DFT results

Compound, Case, Theory, Remark, Result
clean p(2×2) Si(100) with tilted (buckled) surface dimers and adsorbed MoOCl₄, 0.85 intact molecules per nm², rev-vdW-DF2//r2SCAN+rVV10, "the same calculation in r2SCAN+rVV10 missed its lab check; partly dissociated, with a bond stretched by over 18%; at best metastable, as a reacted form is lower in r2SCAN+rVV10", E_ads (negative for stable adsorption) -3.39 eV
amorphous ZrO2 between TiN(001) electrodes with 5.2 more O per nm², O atom (bonded to 2 Zr at 1.91 to 2.00 Å with an angle of 160°; 4.3 Å into the amorphous ZrO2 from the electrode's outer plane) in a stack, r2SCAN, one small model of the interface, "ground-state QTAIM charge of O -1.23 e; on-site electron population difference, core-hole state minus ground state, in bands within ~1 eV of EF 0.00"
"Si dangling bond with mixed back-bonding (two C, one N) near nitrided-SiO2-covered 4H-SiC(11-20)", "0.6 Å into the 4H-SiC from interface 1, total charge 0, reaction: Si-H → bare Si + H on a nearby anion", HSE06 + transition-state theory with a kT/h prefactor, one path at one site in one model; the products have a lower arrangement; this method missed its lab check, log10(k_rev/s⁻¹) with zero-point energy correction at 125 °C 5.5; log10(k_rev/s⁻¹) with zero-point energy correction at 400 °C 8.8
amorphous SiO₂ film surface with an areal OH density of 4.1/nm², "reaction MoOF4 → MoOF3* + F* at a full inhibitor layer of (dimethylamino)trimethylsilane (bound by SiMe3(NMe2) + H* → SiC3H9* + C2H7N; 2.8 per nm²), at a gas pressure of 10 Pa, in a 1.45 nm² simulation cell", transition-state theory on r2SCAN+rVV10, "not checked against measurements; a product has no bond to the surface, and might desorb; an unconfirmed saddle; one patch of a glass that a learned potential made; the product can fall back, so it assumes a further step that takes 1 s; the slab has a lower form; with estimated vibrations", "log10(net TOF / s⁻¹) at 250 °C, without competing reactions -7.5; log10(net TOF / s⁻¹) at 400 °C, without competing reactions -8.9; log10(net TOF / s⁻¹) at 550 °C, without competing reactions -9.8"